* hexagonal 2H-WSe₂ (P63/mmc) with Se sites 2.08% occupied by Sb (6.7×10²⁰ dopants/cm³), layered bulk crystal, periodic neutral dopants, pristine r2SCAN+rVV10 cell, no SOC: HSE06 on r2SCAN+rVV10 geometries (remark: not checked against measurements; the sampled k-points may miss some valleys) distance of EF below the VB edge (undoped host, equal number of holes, jellium countercharge) 0.310 eV
* amorphous SiO2 with 4.1 OH per nm², loss peak (mostly the O-C stretch of CH3 bonded to O; the lower in wavenumber of 2 such) in the infrared difference spectrum (after less before, reacting groups only, field normal to the surface, 20 cm-1 line width) of the step O-H* + O-Hf(OMe)3* → (O)2Hf(OMe)2* + MeOH (earlier: Hf(OMe)4 monomer binds at O-H and loses OMe as MeOH), 1.5 nm² cell: r2SCAN+rVV10 (remark: such values missed their lab check in r2SCAN+rVV10; one small patch, and a learned potential made the glass; the product may have lower forms) harmonic vibrational wavenumber ν̃ 1037 cm-1
* C on O's site near the interface of amorphous HfO2 on amorphous InGaZn4O7, 6.2 Å into the amorphous InGaZn4O7 from interface 1: HISS (remark: one site in one model; a metastable level in HSE06; includes a wider rearrangement of the stack; an unsure charge correction; the same calculation in HSE06 missed its lab check) trap energy ET − EV for the +5/+4 transition, with respect to the a-InGaZn₄O₇ valence band 1.50 eV
* single In adatom at a close-packed step of Nb(110): transition-state theory on r2SCAN+rVV10 with PBEsol's prefactor (remark: this method missed its lab check on barriers; the program warned about an electronic state; the slab's magnetism may be an artefact; only a scale, as the barrier is under 3 kT) hop frequency per pathway on the terrace at 250 °C 7.5e+10 s⁻¹, hop frequency per pathway on the terrace at 400 °C 1.4e+11 s⁻¹
* a-InGaZnO₄ (6.9 OH/nm²), band of the Zn-O stretch of O bonded to Ga, In and Zn (mixed with the In-O stretch of O bonded to Ga, In and Zn; skeletal bend at Ga bonded to five O; one mode per cell) at the reacting site before the step O-H* + O-ZnEt* → (O)2Zn* + C2H6 (earlier: ZnEt2 binds at O-H and loses Et as C2H6), cell area 1.2 nm²: GGA-PBEsol (remark: not checked against measurements; one small patch, and a learned potential made the glass) per-cell infrared absorption intensity for light polarized normal to the surface 87 km/mol
* the reaction AlH(CH3)2* → Al(CH3)2* + H* on Al-terminated γ-TiAl(110) precovered with 17.5 Al per nm², 1.37 nm² cell: optB88-vdW//rev-vdW-DF2 (remark: the same calculation in rev-vdW-DF2 missed its lab check on clean surfaces' barriers; an adsorbed state may be short-lived) activation energy (Ea) relative to the adsorbed reactant state 0.57 eV, activation energy of the reverse reaction from the separately adsorbed products 0.24 eV
* non-crystalline Ga-Zn oxide of metal composition Ga:Zn = 5:1, O atom (bonded to 2 Ga and 1 Zn; to 2 Ga and 2 Zn without the defect; 3.10 Å from the defect) at an O vacancy (charge +2; the missing O was bonded to 2 Ga and 1 Zn; nearest metals Ga at 2.0 Å, Ga at 2.1 Å, Zn at 2.5 Å, Ga at 3.6 Å and Zn at 3.7 Å): HSE06 on r2SCAN geometries (remark: such values missed their lab check; a learned potential made the glass) nuclear quadrupole coupling constant C_Q of ¹⁷O 4.64 MHz
* ZnS (wurtzite), Ca content 41.7% of cation sites, fully relaxed, single Zn₂₈Ca₂₀S₄₈ SQS, single domain: r2SCAN+rVV10 (remark: not checked against measurements) C11 58 GPa, C12 42 GPa, C13 40 GPa, C33 62 GPa, C44 17 GPa
* non-crystalline In-Ga oxide of metal composition In:Ga = 1:1, O atom (bonded to 3 In and 1 Ga; 2.71 Å from the defect) at an O vacancy holding one H (charge -1; as H on metal; the missing O was bonded to 1 In and 3 Ga; nearest metals In at 1.5 Å, Ga at 1.7 Å, Ga at 2.1 Å, Ga at 2.7 Å and Ga at 3.0 Å): r²SCAN (remark: not checked against measurements; a learned potential made the glass; metals trap two of the electrons, and in HSE06 such forms are almost never as stable as charge +1; includes a lasting rearrangement of the glass; without the cell's charged background, about 0.2 eV higher per unit of positive charge; with the core hole its sign may differ) O 1s binding energy shift without final-state effects, relative to the O average in the defect-free film 0.39 eV, change in the atom's initial-state O 1s binding energy on introducing the defect 0.15 eV
* β-Ga₂O₃, clean (010) surface, ordered monolayer of the carboxylic acid C11H5F17O2 (R-COOH → RCOO* + H*, R = 1H,1H,2H,2H-perfluorodecyl, H* on a surface anion): r2SCAN+rVV10 on rev-vdW-DF2 geometries (remark: this kind of calculation missed its lab check) optimal packing density in terms of energy per molecule, comparing 1.46 and 2.91 1.46 molecules/nm²
* bare Ir(111), C atom (in C5H5; bonded to H and 2 C, and to Ir of the surface; one of 5 alike) of reacted MgCp2 (split into C5H5Mg (on Ir) and C5H5 (on Ir)), coverage 0.98 per nm²: RPBE ΔSCF on r2SCAN+rVV10 geometries (remark: its lab check passed, but had no case like this; other products may be lower) C 1s binding energy (referenced to the Fermi level, calibrated to one measured line) 284.22 eV
* Pt_6 on OH-covered monoclinic HfO₂(-111) (terminal OH: 2.3 nm⁻², bridging OH: 2.3 nm⁻²), no chemical reaction with the support: rev-vdW-DF2 (remark: the same calculation in r2SCAN+rVV10 missed its lab check; rests on an intact structure that is metastable against reacting with the surface; the flat form isn't level) total energy difference, heaped or upright configuration minus flat-lying configuration -0.62 eV
* reactant complex of the gas-phase abstraction Ni(acac)2 + NH2 → Ni(CH3C(O)CHC(CH2)O)(acac) + NH3, quartet; acac: acetylacetonate: r2SCAN-D4//ωB97X-D3(BJ) (remark: not checked against measurements; a ground state's spin is unsure) ΔH(298 K) relative to separated reactants -98.7 kJ mol⁻¹
* wurtzite AlN (space group P63mc), interstitial Al, charge +3, Cs symmetry, local vibrational mode: the 2nd highest of 2, mostly of atoms other than the defect's Al, in a phonon gap: RPBE at r2SCAN's lattice (remark: its lab check passed, but had no case like this) ω_harm 592 cm-1
* C on O's site with added H near the interface of amorphous Al2O3 on amorphous InGa3Zn2O8, 1.8 Å into the amorphous InGa3Zn2O8 from interface 1: HISS (remark: one site in one model; includes a wider rearrangement of the stack; an unsure charge correction; not checked against measurements) binding energy of H relative to a free H atom (positive if bound), charge state +2 before and after binding 1.04 eV
* titanium trialuminide (Al₃Ti) (space group #139), freestanding 3.21-nm-thick (001)-oriented thin film, D0_22, 15-layer slab with Al termination on both sides, T = 300 K, transport along [110]: PBEsol on rescaled r2SCAN geometries (remark: not checked against measurements) width-normalised Sharvin conductance GSh/W 15.4 G₀/nm, ballistic conductance per unit cross-sectional area 0.372 ×10¹⁵ S/m², Sharvin conductance per unit area relative to the bulk value 0.759, conductivity normalised by its bulk value at the same constant τ 0.593